{"compound": "an extra Ni atom in amorphous TiSi2O6", "system": "charge +3, mean over cells' lowest sites", "method": "r2SCAN", "remark": "a learned potential made the glass; charge or spin leaves the guest in some cells; an electronic state is unsure", "Bader charge of Ni [e]": 1.41, "net spin moment [μB]": 2}
{"compound": "tetragonal Ta₄N₃", "space_group": "I4/mmm", "system": "substitutional nickel impurity at the nitrogen site, vacancy-ordered rock-salt structure, the lowest of the inequivalent sites", "method": "r2SCAN", "Bader charge of Ni [e]": -1.50, "magnetic moment of Ni [μB]": 0, "relaxation volume [Å³]": 9.6, "shortest Ni-Ta distance [Å]": 2.32}
{"compound": "cubic iridium", "space_group": "Fm3̄m", "system": "cleavage fracture on a (111) plane decorated with Ni_Ir substitutional defects, 3.91 Ni per nm² or 1 per 4 primitive cells of the plane, neutral cell, cut between atomic planes 2.22 Å apart, with Ni in the crystal before cleaving", "method": "r2SCAN", "remark": "r2SCAN probably overstates the clean faces' magnetism", "Bader charge of Ni [e]": 0.46, "shortest Ni-Ir distance [Å]": 2.696, "magnetic moment of Ni [μB]": 1.07, "expansion normal to the sheet [Å]": -0.03}
{"compound": "Ti2CN", "space_group": "I41/amd", "system": "Ni migration by the vacancy mechanism, an ordered alloy, on Ti's site, paired with a vacancy of Ti", "method": "r2SCAN", "Bader charge of Ni (at the transition state) [e]": 0.59, "magnetic moment of Ni (at the transition state) [μB]": 0.73, "relaxation volume (at the transition state) [Å³]": 3.8, "shortest Ni-C distance (at the transition state) [Å]": 1.89, "shortest Ni-N distance (at the transition state) [Å]": 2.10}
{"compound": "additional nickel atom in the amorphous GeO₂ matrix", "system": "charge 0, mean over cells' lowest sites", "method": "r2SCAN", "remark": "a learned potential made the glass", "Bader charge of Ni [e]": 1.33, "net spin moment [μB]": 2}
{"compound": "HfB2", "space_group": "P6/mmm", "system": "Ni migration by the vacancy mechanism, on Hf's site, paired with a vacancy of Hf", "method": "r2SCAN", "Bader charge of Ni (at the transition state) [e]": 0.00, "magnetic moment of Ni (at the transition state) [μB]": 0, "relaxation volume (at the transition state) [Å³]": 0.4, "shortest Ni-B distance (at the transition state) [Å]": 2.12, "shortest Ni-Hf distance (at the transition state) [Å]": 2.60}
{"compound": "interstitial Ni in porous organosilicate glass (SiCOH) (methyl:Si ratio 2:3)", "system": "charge +1, mean over cells' lowest sites", "method": "r2SCAN", "remark": "the glass is a bond-switching model", "Bader charge of Ni [e]": 0.75, "net spin moment [μB]": 1}